Relaxed structures from a DFT study of Ni on Al's site at the threading edge (a-type) dislocation in AlN (P63mc)

They can include metastable forms and reference structures, such as a clean host or a free molecule. Learned potentials proposed many of the starting structures, and made any amorphous part.

The defect in the dipole's cell (Al339N340Ni, charge +1), relaxed in r2SCAN:
680
Lattice="26.4386 0 -0.0002 1.6211 26.9622 -0.0001 0 0 9.9566" pbc="T T T"
Al 19.231 16.263 -0.001
Al 18.061 19.245 0.022
Al 23.24 19.188 0.018
Al 20.589 21.781 0.029
N 20.654 18.9 1.58
N 6.07 8.886 1.839
N 8.92 9.111 1.819
N 7.418 11.683 1.85
N 22.088 16.27 1.848
N 15.736 0.243 1.904
N 19.004 0.158 1.903
N 22.262 0.181 1.902
N 25.561 0.307 1.898
N 12.416 0.421 1.901
N 2.439 0.47 1.898
N 5.766 0.635 1.901
N 9.076 0.666 1.906
N 17.418 2.847 1.897
N 20.634 2.814 1.895
N 23.862 2.863 1.895
N 0.69 2.987 1.895
N 14.17 2.96 1.901
N 3.999 3.157 1.898
N 10.848 3.166 1.893
N 7.378 3.369 1.909
N 19.074 5.496 1.889
N 22.224 5.495 1.888
N 15.932 5.576 1.891
N 25.392 5.573 1.89
N 2.148 5.723 1.893
N 12.783 5.731 1.883
N 5.377 5.954 1.9
N 8.538 6.445 1.887
N 17.609 8.236 1.881
N 20.652 8.181 1.88
N 23.702 8.225 1.879
N 14.598 8.377 1.883
N 26.725 8.361 1.879
N 3.244 8.571 1.873
N 11.644 8.558 1.877
N 19.161 10.908 1.872
N 22.146 10.898 1.871
N 16.203 11.049 1.876
N 25.112 11.023 1.872
N 1.6 11.238 1.874
N 13.28 11.256 1.878
N 4.494 11.49 1.864
N 10.439 11.593 1.86
N 20.651 13.572 1.86
N 17.719 13.702 1.867
N 23.589 13.669 1.863
N 14.819 13.946 1.879
N 26.493 13.909 1.875
N 2.971 14.135 1.872
N 11.924 14.201 1.873
N 5.922 14.306 1.867
N 8.936 14.323 1.867
N 19.214 16.303 1.856
N 16.358 16.622 1.88
N 24.945 16.57 1.873
N 1.432 16.789 1.878
N 13.438 16.847 1.88
N 4.404 16.95 1.876
N 7.427 17.014 1.875
N 10.453 16.98 1.877
N 23.306 19.236 1.888
N 17.99 19.283 1.893
N 26.216 19.422 1.876
N 15.068 19.484 1.88
N 2.798 19.573 1.882
N 12.044 19.622 1.884
N 5.876 19.667 1.883
N 8.969 19.685 1.883
N 20.601 21.73 1.946
N 24.091 21.928 1.903
N 17.129 21.989 1.907
N 27.401 22.111 1.898
N 13.836 22.195 1.9
N 4.206 22.255 1.893
N 7.418 22.331 1.892
N 10.616 22.311 1.894
N 18.959 24.483 1.913
N 22.266 24.45 1.913
N 25.602 24.599 1.903
N 15.618 24.686 1.905
N 2.481 24.77 1.898
N 5.775 24.918 1.897
N 12.301 24.894 1.902
N 9.042 24.979 1.899
Al 22.055 18.014 2.415
Al 19.237 18.053 2.42
Al 19.019 1.968 2.478
Al 22.256 1.989 2.477
Al 15.775 2.051 2.479
Al 25.522 2.103 2.477
Al 12.489 2.204 2.485
Al 2.38 2.263 2.476
Al 5.723 2.447 2.475
Al 9.076 2.499 2.479
Al 17.482 4.647 2.479
Al 20.648 4.614 2.478
Al 23.826 4.661 2.477
Al 0.59 4.779 2.477
Al 14.329 4.756 2.485
Al 3.83 4.951 2.474
Al 7.165 5.202 2.469
Al 19.114 7.29 2.479
Al 22.19 7.288 2.478
Al 16.057 7.373 2.482
Al 25.26 7.366 2.478
Al 1.851 7.513 2.479
Al 13.042 7.523 2.49
Al 4.803 7.718 2.476
Al 10.04 7.805 2.488
Al 7.57 8.055 2.452
Al 17.642 10.023 2.478
Al 20.651 9.965 2.476
Al 23.665 10.01 2.476
Al 14.674 10.173 2.479
Al 26.644 10.154 2.475
Al 3.136 10.367 2.472
Al 11.736 10.386 2.47
Al 6.018 10.641 2.468
Al 8.903 10.796 2.466
Al 19.152 12.678 2.474
Al 22.146 12.667 2.473
Al 16.199 12.834 2.476
Al 25.109 12.804 2.473
Al 1.586 13.033 2.473
Al 13.286 13.062 2.473
Al 4.497 13.266 2.473
Al 10.4 13.348 2.476
Al 7.43 13.426 2.474
Al 20.643 15.316 2.477
Al 23.601 15.43 2.472
Al 17.696 15.468 2.476
Al 14.82 15.745 2.477
Al 26.483 15.701 2.475
Al 2.968 15.92 2.475
Al 11.907 15.977 2.478
Al 5.931 16.075 2.476
Al 8.93 16.093 2.476
Al 16.445 18.416 2.485
Al 24.844 18.356 2.48
Al 1.341 18.577 2.476
Al 13.509 18.634 2.478
Al 4.364 18.731 2.475
Al 7.426 18.794 2.475
Al 10.486 18.761 2.477
Al 22.518 20.929 2.462
Al 18.701 20.991 2.468
Al 25.833 21.179 2.47
Al 15.4 21.251 2.473
Al 2.632 21.35 2.473
Al 12.185 21.404 2.475
Al 5.831 21.451 2.474
Al 9.007 21.47 2.475
Al 20.608 23.589 2.48
Al 23.979 23.721 2.478
Al 17.234 23.784 2.479
Al 27.309 23.895 2.477
Al 4.162 24.043 2.475
Al 13.909 23.989 2.477
Al 7.418 24.124 2.475
Al 10.649 24.105 2.476
Al 18.978 26.312 2.479
Al 22.256 26.278 2.479
Al 25.562 26.399 2.478
Al 15.662 26.487 2.479
Al 2.438 26.561 2.477
Al 5.754 26.716 2.475
Al 12.32 26.702 2.476
Al 9.045 26.788 2.474
Al 11.314 4.817 2.578
N 7.521 8.022 4.314
N 6.016 10.624 4.342
N 8.895 10.774 4.321
N 7.432 13.411 4.348
N 20.641 15.31 4.344
N 23.611 15.414 4.348
N 19.256 18.05 4.289
N 22.055 17.99 4.279
N 19.02 1.983 4.387
N 22.257 2.006 4.385
N 15.773 2.071 4.388
N 25.52 2.126 4.384
N 12.477 2.241 4.391
N 2.378 2.289 4.385
N 5.723 2.474 4.393
N 9.081 2.529 4.4
N 20.648 4.623 4.378
N 17.484 4.655 4.38
N 23.823 4.673 4.378
N 0.582 4.792 4.378
N 14.322 4.77 4.381
N 11.186 4.929 4.356
N 3.816 4.961 4.381
N 7.149 5.205 4.39
N 19.115 7.288 4.371
N 22.188 7.289 4.369
N 16.062 7.365 4.372
N 25.252 7.363 4.368
N 1.832 7.499 4.365
N 13.058 7.505 4.368
N 4.766 7.691 4.357
N 10.074 7.718 4.364
N 17.637 10.014 4.365
N 20.649 9.96 4.363
N 23.667 10.003 4.363
N 26.648 10.138 4.363
N 14.668 10.156 4.367
N 3.14 10.345 4.361
N 11.73 10.355 4.368
N 19.145 12.671 4.357
N 22.148 12.66 4.356
N 16.187 12.818 4.363
N 25.121 12.788 4.359
N 1.599 13.012 4.363
N 13.272 13.039 4.368
N 4.507 13.25 4.357
N 10.386 13.328 4.353
N 17.689 15.459 4.354
N 14.811 15.724 4.368
N 26.492 15.68 4.363
N 2.975 15.906 4.365
N 11.899 15.962 4.365
N 5.935 16.066 4.361
N 8.928 16.084 4.361
N 24.838 18.329 4.361
N 16.459 18.394 4.371
N 1.334 18.568 4.372
N 13.517 18.624 4.374
N 4.362 18.729 4.372
N 7.427 18.794 4.371
N 10.49 18.758 4.372
N 22.445 20.9 4.414
N 18.755 20.979 4.414
N 25.8 21.185 4.398
N 15.425 21.257 4.398
N 2.619 21.362 4.387
N 12.197 21.413 4.387
N 5.829 21.463 4.382
N 9.011 21.48 4.382
N 20.604 23.614 4.401
N 23.968 23.731 4.397
N 17.239 23.8 4.398
N 27.302 23.917 4.389
N 13.912 24.009 4.393
N 4.16 24.066 4.387
N 7.42 24.144 4.386
N 10.652 24.123 4.387
N 18.974 26.332 4.395
N 22.257 26.295 4.394
N 25.56 26.421 4.39
N 15.659 26.513 4.392
N 2.437 26.589 4.387
N 5.756 26.743 4.389
N 12.319 26.728 4.393
N 9.046 26.811 4.391
Al 12.758 5.731 4.944
Al 5.351 5.963 4.943
Al 8.497 6.515 4.928
Al 6.061 8.862 4.949
Al 8.901 9.06 4.936
Al 22.101 16.248 4.945
Al 19.205 16.29 4.949
Al 19.004 0.186 4.968
Al 22.268 0.213 4.967
Al 15.729 0.276 4.967
Al 25.565 0.339 4.965
Al 2.441 0.502 4.964
Al 12.41 0.458 4.964
Al 5.766 0.662 4.962
Al 9.071 0.69 4.962
Al 20.637 2.834 4.964
Al 17.419 2.866 4.964
Al 23.865 2.886 4.963
Al 0.689 3.011 4.961
Al 14.168 2.984 4.958
Al 3.994 3.183 4.959
Al 10.846 3.227 4.951
Al 7.37 3.393 4.957
Al 19.076 5.503 4.963
Al 22.224 5.504 4.962
Al 15.934 5.581 4.961
Al 25.388 5.582 4.959
Al 2.136 5.73 4.954
Al 17.607 8.229 4.965
Al 20.652 8.178 4.964
Al 23.702 8.219 4.963
Al 26.723 8.349 4.962
Al 14.597 8.365 4.967
Al 3.236 8.55 4.961
Al 11.63 8.527 4.96
Al 19.155 10.894 4.965
Al 22.149 10.884 4.964
Al 16.19 11.03 4.966
Al 25.123 11.004 4.964
Al 1.613 11.213 4.962
Al 13.263 11.229 4.964
Al 4.505 11.469 4.959
Al 10.413 11.559 4.96
Al 7.423 11.656 4.956
Al 20.649 13.553 4.965
Al 23.603 13.644 4.965
Al 17.703 13.68 4.967
Al 14.797 13.917 4.965
Al 26.514 13.881 4.963
Al 2.989 14.112 4.963
Al 11.901 14.174 4.966
Al 5.932 14.288 4.962
Al 8.929 14.306 4.961
Al 24.965 16.537 4.966
Al 16.337 16.59 4.969
Al 1.445 16.769 4.968
Al 13.423 16.824 4.97
Al 4.413 16.937 4.967
Al 7.428 17.005 4.966
Al 10.445 16.967 4.967
Al 18.012 19.24 4.96
Al 23.295 19.179 4.951
Al 26.208 19.404 4.979
Al 15.075 19.469 4.981
Al 2.797 19.57 4.972
Al 12.045 19.617 4.973
Al 5.877 19.669 4.969
Al 8.969 19.685 4.969
Al 20.577 21.819 4.997
Al 17.123 22.016 4.988
Al 24.089 21.95 4.993
Al 27.4 22.133 4.974
Al 13.834 22.213 4.973
Al 4.207 22.273 4.969
Al 7.419 22.346 4.967
Al 10.615 22.325 4.969
Al 18.948 24.527 4.974
Al 22.271 24.491 4.974
Al 25.607 24.631 4.972
Al 15.609 24.719 4.972
Al 2.485 24.801 4.969
Al 5.778 24.943 4.966
Al 12.294 24.919 4.968
Al 9.041 25 4.965
Al 20.678 18.827 5.053
N 6.07 8.885 6.818
N 8.92 9.111 6.797
N 19.162 10.91 6.85
N 22.146 10.899 6.849
N 4.494 11.49 6.842
N 10.439 11.593 6.838
N 7.418 11.683 6.828
N 20.651 13.577 6.838
N 17.721 13.707 6.848
N 23.59 13.669 6.844
N 5.922 14.306 6.845
N 8.936 14.323 6.846
N 19.215 16.326 6.819
N 22.095 16.279 6.811
N 20.68 19.005 6.832
N 23.328 19.209 6.826
N 17.988 19.266 6.84
N 15.735 0.246 6.882
N 19.003 0.161 6.881
N 22.263 0.183 6.88
N 25.559 0.306 6.877
N 12.416 0.42 6.879
N 2.438 0.469 6.876
N 5.766 0.635 6.88
N 9.076 0.666 6.885
N 17.417 2.848 6.876
N 20.634 2.815 6.874
N 23.862 2.864 6.873
N 0.689 2.986 6.873
N 14.169 2.961 6.879
N 3.999 3.157 6.876
N 10.848 3.166 6.871
N 7.378 3.369 6.887
N 19.074 5.496 6.868
N 22.224 5.496 6.867
N 15.932 5.577 6.869
N 25.392 5.573 6.868
N 2.148 5.723 6.872
N 12.783 5.732 6.861
N 5.377 5.954 6.878
N 8.538 6.445 6.865
N 17.609 8.237 6.86
N 20.652 8.182 6.858
N 23.702 8.225 6.857
N 14.599 8.377 6.861
N 26.725 8.361 6.857
N 3.244 8.571 6.851
N 11.644 8.558 6.855
N 25.112 11.023 6.851
N 16.203 11.05 6.855
N 1.601 11.237 6.852
N 13.28 11.256 6.856
N 14.818 13.945 6.857
N 26.495 13.907 6.853
N 2.972 14.134 6.851
N 11.924 14.2 6.851
N 16.354 16.619 6.858
N 24.952 16.564 6.853
N 1.434 16.788 6.856
N 13.438 16.846 6.858
N 4.405 16.95 6.854
N 7.427 17.014 6.854
N 10.453 16.979 6.855
N 26.224 19.42 6.863
N 15.066 19.483 6.867
N 2.801 19.573 6.862
N 12.044 19.621 6.864
N 5.877 19.667 6.862
N 8.969 19.685 6.862
N 20.587 21.783 6.896
N 24.067 21.911 6.896
N 17.14 21.982 6.895
N 27.396 22.109 6.877
N 13.838 22.194 6.879
N 4.205 22.254 6.872
N 7.418 22.331 6.871
N 10.617 22.311 6.873
N 18.956 24.495 6.892
N 22.264 24.459 6.891
N 25.597 24.594 6.883
N 15.619 24.685 6.884
N 2.48 24.769 6.877
N 5.775 24.918 6.876
N 12.302 24.894 6.88
N 9.042 24.979 6.878
Al 7.165 5.202 7.448
Al 7.57 8.055 7.43
Al 11.736 10.386 7.449
Al 6.018 10.641 7.446
Al 8.903 10.796 7.445
Al 22.144 12.669 7.45
Al 20.644 15.328 7.438
Al 23.598 15.433 7.445
Al 17.706 15.478 7.448
Al 22.064 18.017 7.407
Al 19.259 18.074 7.418
Al 24.843 18.353 7.449
Al 22.435 20.865 7.392
Al 18.748 20.961 7.414
Al 25.82 21.176 7.445
Al 15.407 21.25 7.45
Al 19.019 1.97 7.457
Al 22.257 1.99 7.456
Al 15.775 2.052 7.458
Al 25.521 2.102 7.455
Al 12.489 2.203 7.463
Al 2.38 2.263 7.454
Al 5.723 2.447 7.453
Al 9.076 2.499 7.457
Al 17.482 4.648 7.458
Al 20.648 4.614 7.456
Al 23.826 4.661 7.455
Al 0.59 4.779 7.455
Al 14.329 4.757 7.463
Al 3.83 4.95 7.452
Al 19.114 7.29 7.457
Al 22.19 7.289 7.456
Al 16.058 7.373 7.46
Al 25.26 7.367 7.456
Al 1.851 7.512 7.457
Al 13.042 7.523 7.468
Al 4.803 7.718 7.454
Al 10.04 7.805 7.466
Al 17.643 10.024 7.456
Al 20.651 9.966 7.454
Al 23.665 10.011 7.454
Al 14.675 10.174 7.457
Al 26.644 10.154 7.454
Al 3.136 10.366 7.45
Al 19.153 12.681 7.451
Al 16.201 12.837 7.454
Al 25.109 12.804 7.452
Al 1.587 13.032 7.451
Al 13.286 13.062 7.452
Al 4.497 13.266 7.451
Al 10.4 13.347 7.454
Al 7.43 13.426 7.452
Al 14.82 15.744 7.455
Al 26.485 15.698 7.453
Al 2.969 15.919 7.453
Al 11.907 15.977 7.456
Al 5.931 16.075 7.454
Al 8.931 16.093 7.455
Al 16.457 18.416 7.452
Al 1.344 18.575 7.456
Al 13.511 18.632 7.458
Al 4.365 18.73 7.454
Al 7.426 18.793 7.454
Al 10.487 18.76 7.456
Al 2.629 21.35 7.451
Al 12.187 21.403 7.453
Al 5.831 21.451 7.452
Al 9.008 21.47 7.453
Al 20.605 23.599 7.459
Al 23.967 23.709 7.455
Al 17.24 23.779 7.457
Al 27.305 23.893 7.455
Al 4.161 24.042 7.453
Al 13.911 23.988 7.455
Al 7.418 24.124 7.453
Al 10.65 24.104 7.455
Al 18.976 26.316 7.458
Al 22.257 26.281 7.457
Al 25.559 26.396 7.456
Al 15.663 26.486 7.458
Al 2.437 26.56 7.455
Al 5.753 26.716 7.453
Al 12.321 26.701 7.455
Al 9.045 26.787 7.453
Al 11.314 4.817 7.556
N 11.186 4.928 9.335
N 19.114 7.288 9.349
N 22.188 7.288 9.348
N 16.062 7.365 9.35
N 25.252 7.362 9.346
N 1.831 7.499 9.343
N 13.058 7.506 9.346
N 4.766 7.691 9.335
N 10.074 7.718 9.342
N 7.521 8.023 9.292
N 17.636 10.012 9.343
N 20.65 9.958 9.341
N 23.668 10.001 9.341
N 26.648 10.139 9.341
N 14.668 10.156 9.345
N 3.139 10.346 9.34
N 11.73 10.356 9.347
N 6.016 10.625 9.32
N 8.895 10.775 9.299
N 19.143 12.665 9.335
N 22.15 12.654 9.333
N 16.188 12.82 9.341
N 25.118 12.792 9.337
N 1.597 13.014 9.342
N 13.273 13.04 9.346
N 4.506 13.251 9.335
N 10.387 13.328 9.332
N 7.432 13.412 9.326
N 20.64 15.288 9.313
N 23.592 15.424 9.326
N 17.705 15.464 9.331
N 14.82 15.727 9.348
N 26.482 15.683 9.343
N 2.971 15.907 9.343
N 11.903 15.963 9.343
N 5.934 16.066 9.339
N 8.929 16.084 9.34
N 19.29 18.01 9.309
N 22.025 17.961 9.289
N 24.781 18.333 9.343
N 16.513 18.394 9.349
N 7.427 18.793 9.35
N 19.02 1.982 9.366
N 22.256 2.005 9.364
N 15.773 2.069 9.367
N 25.52 2.125 9.362
N 12.478 2.24 9.369
N 2.377 2.289 9.364
N 5.723 2.474 9.371
N 9.081 2.529 9.378
N 20.648 4.622 9.357
N 17.484 4.654 9.358
N 23.823 4.672 9.356
N 0.582 4.792 9.356
N 14.322 4.77 9.36
N 3.816 4.961 9.359
N 7.149 5.205 9.368
N 1.316 18.566 9.352
N 13.535 18.622 9.354
N 4.356 18.728 9.351
N 10.495 18.758 9.351
N 22.413 20.869 9.378
N 18.781 20.954 9.383
N 25.798 21.183 9.373
N 15.43 21.254 9.375
N 2.617 21.36 9.364
N 12.199 21.411 9.365
N 5.828 21.462 9.36
N 9.012 21.479 9.36
N 20.605 23.593 9.393
N 23.964 23.725 9.374
N 17.244 23.794 9.376
N 27.3 23.915 9.368
N 13.914 24.007 9.371
N 4.16 24.064 9.365
N 7.42 24.143 9.364
N 10.652 24.121 9.365
N 18.976 26.327 9.375
N 22.256 26.291 9.374
N 25.559 26.419 9.367
N 15.661 26.511 9.371
N 2.436 26.588 9.365
N 5.756 26.743 9.367
N 12.319 26.727 9.372
N 9.047 26.81 9.369
Ni 20.678 19.111 9.719
Al 19.004 0.185 9.946
Al 22.267 0.211 9.945
Al 15.73 0.274 9.945
Al 25.565 0.338 9.943
Al 2.441 0.501 9.942
Al 12.411 0.457 9.942
Al 5.766 0.662 9.94
Al 9.071 0.689 9.94
Al 20.637 2.833 9.943
Al 17.419 2.865 9.943
Al 23.864 2.886 9.941
Al 0.688 3.011 9.939
Al 14.168 2.983 9.936
Al 3.993 3.182 9.937
Al 10.846 3.226 9.929
Al 7.37 3.393 9.935
Al 19.076 5.502 9.941
Al 22.224 5.504 9.94
Al 15.934 5.58 9.939
Al 25.388 5.582 9.937
Al 2.136 5.73 9.932
Al 12.758 5.731 9.923
Al 5.351 5.963 9.921
Al 8.497 6.516 9.906
Al 17.607 8.228 9.943
Al 20.652 8.176 9.942
Al 23.703 8.218 9.941
Al 26.723 8.35 9.941
Al 14.597 8.365 9.945
Al 11.63 8.527 9.938
Al 3.236 8.55 9.94
Al 6.061 8.862 9.928
Al 8.901 9.06 9.914
Al 19.154 10.89 9.944
Al 22.15 10.881 9.943
Al 16.19 11.03 9.944
Al 25.122 11.005 9.942
Al 1.613 11.214 9.94
Al 13.264 11.23 9.942
Al 4.505 11.469 9.937
Al 10.413 11.559 9.939
Al 7.422 11.657 9.934
Al 20.649 13.539 9.942
Al 23.599 13.646 9.94
Al 17.706 13.679 9.942
Al 14.798 13.918 9.944
Al 26.511 13.882 9.942
Al 2.988 14.113 9.942
Al 11.901 14.174 9.944
Al 5.932 14.288 9.94
Al 8.929 14.307 9.94
Al 24.949 16.537 9.944
Al 16.352 16.589 9.947
Al 1.439 16.767 9.947
Al 13.429 16.823 9.949
Al 4.411 16.936 9.946
Al 7.428 17.005 9.944
Al 10.448 16.966 9.946
Al 2.788 19.568 9.95
Al 12.054 19.615 9.95
Al 5.875 19.668 9.947
Al 8.971 19.684 9.947
Al 24.095 21.944 9.95
Al 27.399 22.13 9.95
Al 4.206 22.271 9.947
Al 7.419 22.345 9.945
Al 10.617 22.323 9.947
Al 25.607 24.63 9.948
Al 15.61 24.717 9.949
Al 2.485 24.8 9.946
Al 5.778 24.942 9.944
Al 12.295 24.918 9.946
Al 9.041 24.999 9.944
Al 22.07 16.227 9.952
Al 26.183 19.402 9.951
Al 15.099 19.465 9.953
Al 17.123 22.01 9.954
Al 13.836 22.21 9.95
Al 18.952 24.519 9.952
Al 22.269 24.484 9.952
